DFT results

ZrTaCN (R3m) / PET-OMat-S (machine-learned potential) / formation energy from the elements: -1.15 eV/atom
ZrHf2SiO8 (I-4m2) / MACE-MPA-0+D3(BJ) (machine-learned potential) / formation energy from the elements: -3.34 eV/atom
NbP (I41md), uniaxially strained by +3% along [001] / PET-MAD-S 1.6 (machine-learned potential) / E_strained − E_unstrained: 7.859 meV/atom / tension-positive uniaxial stress: 5.309 GPa
ZnK6Te4 (P63mc) / PBE / formation energy from the elements: -0.96 eV/atom